| Crystal | Symmetry | Functional | Calculated band gap E_g [eV] | observed |
|---|---|---|---|---|
| K4BeAs2 | R-3m, rhombohedral | r2SCAN+rVV10 | 1.31 | - |
| LiCa2Sb | P6_3/mmc, hexagonal | PBE | 0.00 | - |
| InTiCl3 | C2/c | r2SCAN+U+rVV10 | 1.88 | - |
| RbBaI3 | R-3 | HSE06 | 5.07 | - |
| KMnO2 | Pmc21 | r2SCAN+U+rVV10 | 2.37 | - |
| LuBi2Se4Cl | C2/m, monoclinic | HSE06 | 1.95 | - |
| rhombohedral K2Sn2O3 | - | r2SCAN+rVV10 | 1.23 | - |
| BaF2 | P63/mmc | PBE | 6.04 | BaF2 (Fm-3m): band gap = 10.59 eV |
| Tl3VSe4 | I-43m, cubic | DD-r2SCANH with spin-orbit coupling | 2.37 | - |
| Hf9Ir3AlSi | P6_3/mmc, hexagonal | r2SCAN | 0.00 | - |
| O3-NaScO2 | - | PBE0 | 6.62 | - |
| TiAuGa | P-6m2, hexagonal | r2SCAN | 0.00 | - |